Calculated properties

CdTiO3 (Pna21) was studied in r2SCAN, for one domain at 0 K, where its magnitude of d33 along [001] equals 49.6 pC/N. Within rev-vdW-DF2, ZnCl2 (P42/nmc) is found to have a calculated density of 3.12 g/cc and an E_hull (compound itself excluded from the hull) of -667 meV/atom. Experimentally, it has a density of 3.09 g/cm³ (β, calculated from lattice parameters). Within r2SCAN, for the best-conducting or the mean polarisation, Li2ZnAl2 (R-3m) is found to have a first plasmon energy Ep (best-conducting or mean polarisation) of 13.66 eV. MgNbPt (F-43m) (wavelength: 633, thickness: 10) was studied in PBE, for the best-conducting or the mean polarisation, where its first plasmon energy Ep (best-conducting or mean polarisation) equals 13.76 eV. Within r2SCAN, static, by perturbation theory, PON (C2) is found to have a static powder d_eff of 2.01 pm/V and a static SHG d_max (parallel polarizations) of 2.77 pm/V. Na3AgS2 (Ibam) was studied in rev-vdW-DF2, where its theoretical Eg (direct) equals 2.53 eV. BaCu2S2 (P-3m1) was studied in DFT (r2SCAN), where its r2SCAN phonon-mode CTE compensation ratio −α_neg/α_pos at 300 K equals 0.0 %. Ca2HfNF5 (Imm2) was studied in hybrid DFT (HSE06), where its theoretical bandgap equals 4.5 eV. BaBi3 (Pm-3m) was studied in DFT-PBEsol, where its phonon-limited resistivity along the most conductive direction at 300 K equals 42.89 μΩ-cm, its maximum-to-minimum directional resistivity ratio equals 1.00 and its square-wire resistivity ρ (w = 8 nm, T = 300 K) equals 57.5 μΩ-cm. Ca7NiGe (P-6m2) was studied in DFT-PBEsol, where its average volume per atom equals 35 Å3/atom. alpha-LiSiON was studied in DFT (r2SCAN), where its formation energy per atom equals -2.0 eV/atom. Within DFT (r2SCAN), LiTi4Si4 (C2/m) is found to have a calculated density of 3.90 g/cc, a cohesive energy of the solid of 4.99 eV/atom and a Fermi-level density of states of 0.493 per eV per atom. Li2CuAl (F-43m) was studied in DFT (r2SCAN), where its calculated density equals 3.19 g/cc, its E_hull (compound itself excluded from the hull) equals 8 meV/atom, its cohesive energy of the solid equals 2.83 eV/atom and its Fermi-level density of states equals 0.31 per eV per atom. Zr2SnO5 (P21/c) was studied in DFT (r2SCAN), where its calculated density equals 5.78 g/cc and its cohesive energy of the solid equals 6.74 eV/atom. InTeI (P21/c) was studied in r2SCAN+rVV10, where its calculated density equals 5.24 g/cc, its E_hull (compound itself excluded from the hull) equals -27 meV/atom and its cohesive energy of the solid equals 2.73 eV/atom. In the lab, it shows a density of 5.07 g/cm³ (monoclinic, experimental density, not X-ray). Ba2Au2SiAs (P-6m2) was studied in r2SCAN, from the Fermi surface, where its mean plasma frequency equals 3.16 eV. Within hybrid DFT (HSE06), Sn5SiO4(PO4)2 (Iba2) is found to have a theoretical Eg (direct) of 4.33 eV. CsKLa2O4 (Pm) was studied in DFT-PBEsol, where its magnetic moment per atom equals 0.0 μ_B/atom. Na2TlAs5S9 (P1) was studied in r2SCAN+rVV10, where its average volume per atom equals 25 Å3/atom. Within r2SCAN+rVV10, WIrGa (F-43m) is found to have a calculated density of 14.50 g/cc, an E_hull (compound itself excluded from the hull) of 135 meV/atom and a cohesive energy of the solid of 6.56 eV/atom. Within DFT (r2SCAN), NaLiO (P63/mmc) is found to have an E_hull (compound itself excluded from the hull) of 63 meV/atom. Y2InTe6 (I4/mmm) was studied in vdW-DF-cx, where its magnetic moment per atom equals 0.0 μ_B/atom. LaNiSi (P213) was studied in a learned potential, quasi-harmonic to first order, on a structure that the potential relaxed and DFT didn't, where its average linear thermal expansion coefficient at 300 K (machine-learning potential) equals 9.0 ppm/°C, its average coefficient of linear thermal expansion between 300 and 1000 K from a machine-learned interatomic potential equals 9.6 ppm/°C, its average Grüneisen parameter at 300 K from a machine-learning potential equals 1.36, its constant-volume temperature derivative of pressure at 300 K from a machine-learned force field equals 2.60 MPa/K, its linear thermal expansion coefficient along the a axis at 300 K from a machine-learning potential equals 9.0 ppm/°C and its MLIP-predicted axial thermal expansion coefficient αb at 300 K equals 9.0 ppm/°C. LiRaCl3 (Pm-3m) was studied in r2SCAN+rVV10, where its theoretical Eg (direct) equals 5.20 eV.